Within DFT (PBEsol), CaPbHfTiO6 (Pm) (remark: doubtful: the cell and its end members may not have kept one structure) is found to have a formation energy referenced to the Pmm2 phases of CaPbTi2O6 and CaPbHf2O6 of 8.456 meV per atom. Within WC, a neutral V_Sb center in cuprostibite (dicopper antimonide) (24-atom supercell) is found to have a mean density of states in a window of roughly ±0.4 eV centred on E_F of 0.314 states/eV per atom.